DFT results

compound & space group & case & method & remark & result \\
\hline
(001)-oriented Cu2Ti3O surface & P4132 & 5.0 Å film & PBEsol+DMFT & - & largest long-lived d-shell local moment in the paramagnetic state 0.611 μB; highest instantaneous on-site magnetic moment of the d electrons 1.717 μB; quasiparticle mass renormalisation 1.439 \\
(10-10)-oriented Mo2W3Nb4 surface & P-3m1 & 7.8 Å film & r2SCAN meta-GGA & - & nearest-neighbor distance averaged over all atoms 2.629 Å; film thickness t from the outermost nuclear positions 6.314 Å; smallest interatomic separation 2.509 Å \\
Sn2In7Ag3 & P3m1 & neutral point defect Sn_In (site 2 of 7), 36-atom cell & DFT (PBEsol) & - & electronic DOS in a window of about ±0.4 eV centered on the Fermi energy 0.398 states/eV per atom \\
ScLu3O6 & R-3 & point defect La_Sc (site 1 of 2), 1 in 4 & HSE06 hybrid DFT & - & calculated max. energy gap near EF 5.421 eV; calculated energy separation between the highest filled and lowest empty states 5.421 eV \\
SnInBaH & P3m1 & - & vdW-DF-C09 & - & calculated bandgap 0.23 eV \\
(110)-oriented FeNaGe2O6 surface & C2/c & 13.1 Å film & HSE06 hybrid DFT & not the ground state & specific surface energy 0.58 J/m² \\
WBa2O5 & Pnma & point defect Mn_W, 1 in 4 & r²SCAN+rVV10 & doubtful: it includes the strain energy of another functional's geometry & ΔE_sub 5.41 eV \\
Ni4Cu5 & I4/mmm & (101) surface, 9.5 Å film & PET-OMat-S (machine-learned potential) & - & specific surface energy 2.07 J/m² \\